formula & space group & case & method & remark & γ_surf [J/m²] \\
\hline
IrCoGe4 (iridium cobalt germanide) & #123 & (101) surface plane, 10.0 Å film & r2SCAN+rVV10 & doubtful: the cells may differ in a second way, such as a distortion that only some of them made, so their differences needn't come from the stated change & 1.16 \\